Computed values

Task: estimate the r2SCAN on HSE06 geometries result for Ge on Al's site next to interstitial H in wurtzite AlN (space group P63mc) (charge +1, spin 1/2, about Cs symmetry, nucleus: Al with 4 N at 1.88 to 1.90 Å, 3.96 Å from the atom with the most spin) (remark: this charge is never the stable one).
Answer: quadrupole coupling eQVzz/h of ²⁷Al 1.89 MHz and net spin on the atom (in its Voronoi cell) 0.013 electrons

Task: estimate the PBEsol on HSE06 geometries result for Ni on Al's site in α-Al2O3 (space group R-3c) (charge -1, spin 1, about C3 symmetry, nucleus: Al with 6 O at 1.86 to 1.98 Å, 3.49 Å from the atom with the most spin, mean of 3 alike).
Answer: quadrupole coupling eQVzz/h of ²⁷Al -3.96 MHz and net spin on the atom (in its Voronoi cell) 0.001 electrons